Calculated properties

| Compound | System | Functional | Remark | Result |
|---|---|---|---|---|
| clean GaAs(001)-(2×4)β2 | reaction Si2H6(g) → SiH3* + SiH3* (dissociative adsorption; SiH3 goes to the Ga atom and SiH3 to the As atom) at a threefold atom at the trench's edge and the dimer atom that it bears (bare Ga and bare As), 2.55 nm² slab cell | rev-vdW-DF2//r2SCAN+rVV10 | r2SCAN+rVV10 missed its lab check on barriers | activation barrier (from the adsorbed state) 1.46 eV; transition-state energy (relative to the separated reactants) 0.96 eV; reverse barrier 1.89 eV; overall barrier (largest rise from any state to a later one) 1.46 eV |
| Si(111) with hydrogen termination | reaction SnH4(g) + H* → SnH3* + H2(g) (exchange with a surface group; the molecule's Sn atom gives one of its own H atoms to the leaving group, and takes the surface's) at a surface Si atom, periodic cell with a 1.15 nm² cross section | r2SCAN+rVV10 | not checked against measurements | activation barrier (from the adsorbed state) 1.99 eV; transition-state energy (relative to the separated reactants) 1.84 eV; reverse barrier (from the adsorbed products) 2.34 eV; overall barrier (largest rise from any state to a later one, desorption included) 1.99 eV |
| (100)-oriented Si$_{0.5}$Ge$_{0.5}$ with a 2×1 surface whose dimer atoms each carry one F | etch step (*Si)SiF3 + *Ge-F → *Si-*Ge + SiF4(g), where the two that stay were already bonded before the step (SiF4 leaving, with a neighbour's F; once the site has reacted with 2 F2), Si center with initial d(Si–F) = 1.56, 1.58, 1.60 Å and d(Si–Si) = 2.33 Å, breaking the 2.33 Å bond, cell area 1.22 nm² | HSE06-D3(BJ)//r2SCAN+rVV10 | r2SCAN+rVV10 missed its lab check on barriers; one random arrangement of the alloy | activation barrier 1.00 eV |
| Ge(111) with a monolayer of H (one on each outermost Ge atom) | etch step (*Ge)GeH2Cl → *GeH + GeHCl(g) (GeHCl leaving), periodic slab with a lateral area of 1.25 nm² | HSE06-D3(BJ)//r2SCAN+rVV10 with a CCSD(T) cluster correction | r2SCAN+rVV10 missed its lab check on barriers; the products lie above the transition state; the saddle covers only part of the step | activation barrier 1.73 eV; overall barrier (largest rise from any state to a later one, desorption included) 1.82 eV |
| α-Al$_2$O$_3$(0001), hydroxylated, 15.3 bridging OH groups/nm² | reaction O-H* + Sb(NMe2)3 → O-Sb(NMe2)2* + HNMe2 (first ligand exchange), 1.37 nm² slab cell | RPBE//r2SCAN+rVV10 | r2SCAN+rVV10 missed its lab check on barriers | activation barrier (from the adsorbed state) 1.05 eV; transition-state energy (relative to the separated reactants) 1.56 eV; reverse barrier (from the adsorbed products) 0.28 eV |
| clean rutile SnO$_2$(110) surface | etch step CCl4(g) → CCl3 (near the surface, with no covalent bond to it) + Cl (on 1 Sn), where the CCl3 is held as a cation (CCl4 breaking its C-Cl bond), periodic slab with a lateral area of 1.29 nm² | RPBE//r2SCAN+rVV10 | not checked against measurements; sensitive to the slab's thickness | activation barrier (from the adsorbed state) 0.26 eV; transition-state energy (relative to the separated reactants) 0.59 eV; overall barrier (largest rise from any state to a later one) 0.60 eV |
| amorphous SiO$_2$ surface with a coverage of 4.1 OH/nm² | etch step (*O)SiF3 + CHF3(g) → *OCHF2 + SiF4(g) (CHF3 breaking the last Si-O back bond; once the site has reacted with 2 HF), at the Si atom initially coordinated to three F at 1.56, 1.57 and 1.57 Å and one O at 1.60 Å, breaking the 1.60 Å bond, 1.45 nm² supercell | RPBE//r2SCAN+rVV10 | r2SCAN+rVV10 missed its lab check on barriers; one patch of a glass that a learned potential made; one site of one small amorphous model; the saddle may be that of another motion; the surface is metastable, as it has a lower form | activation barrier (from the adsorbed state) 2.25 eV; transition-state energy (relative to the separated reactants) 2.52 eV; reverse barrier (from the adsorbed products) 2.09 eV; overall barrier (largest rise from any state to a later one, desorption included) 2.52 eV |
| H-terminated Ge(001)-(2×1) | reaction Ge2H6(g) + H* → GeH3* + GeH4(g) (exchange with a surface group; the molecule's Ge atom gives one of its own H atoms to the leaving group, and takes the surface's) at a surface Sn atom next to Ge, 2.56 nm² slab cell | ωB97M-V//r2SCAN+rVV10 with a CCSD(T) cluster correction | not checked against measurements; a lower path may exist | activation barrier (from the adsorbed state) 1.80 eV; transition-state energy (relative to the separated reactants) 1.34 eV; overall barrier (largest rise from any state to a later one, desorption included) 1.80 eV |
| β-Si3N4(0001) with 6.0 OH and 6.0 NH per nm² | etch step (*N)SiF3 + HF(g) + H2O(g) → *NH + H2O(g) + SiF4(g) (HF breaking the last Si-N back bond, with H2O as the proton's relay; once the site has reacted with 2 HF), 1.50 nm² cell | RPBE//r2SCAN+rVV10 | r2SCAN+rVV10 missed its lab check on barriers; the adsorbed state has already changed a bond; the reference surface relaxed to a lower form; the surface is metastable, as it has a lower form | activation barrier (from the adsorbed state) 1.61 eV |
| TiN(100) clean surface | reaction AlCl3 → AlCl2* + Cl* (dissociative adsorption), 1.16 nm² slab cell | r2SCAN+rVV10 | this method missed its lab check on barriers; its electronic state is in doubt | activation barrier (from the adsorbed state) 1.19 eV |
| W(110) with 0.9×10¹⁴ Cl/cm² on its terrace | etch step *WCl2 + *Cl → WCl3(g) (the W is an adatom, and takes Cl from the terrace), lateral cell area of 1.13 nm² | RPBE//r2SCAN+rVV10 | not checked against measurements; a higher saddle may lie on the way | activation barrier 1.21 eV; reverse barrier (from the adsorbed products) 0.58 eV |
| bare MgO(100) | ligand transfer O* + POCl3 → O-POCl2* + Cl*, which hands Cl to a top Mg atom (originally bonded to 5 O), 1.41 nm² cell | r2SCAN+rVV10 | not checked against measurements; a lower path may exist | activation barrier (from the start of the path) 0.34 eV; transition-state energy (relative to the separated reactants) -0.38 eV; reverse barrier 1.36 eV; overall barrier (largest rise from any state to a later one) 0.34 eV |